[TASK] Si_Hf near the a-HfO₂/a-In₃GaZn₂O₈ interface, distance to interface 1 = 0.2 Å, in a-In₃GaZn₂O₈, O coordination number 6 (remark: one site in one model; one charge is only metastable; the glass itself may hold the carrier; includes a wider rearrangement of the stack; the same calculation in HSE06 missed its lab check): Fermi level above the amorphous In₃GaZn₂O₈ VBM at which charge states +1 and 0 have equal formation energy = -0.42 eV
[hybrid DFT (HSE06)] nitrogen substituting for oxygen together with added hydrogen near the amorphous Al₂O₃/amorphous In₃GaZn₂O₈ interface, 6.9 Å into the a-In₃GaZn₂O₈ from interface 1 (remark: one site in one model; a metastable level; the glass itself may hold the carrier; this method missed its lab check): Fermi level above the amorphous In₃GaZn₂O₈ VBM at which charge states +1 and 0 have equal formation energy = 0.84 eV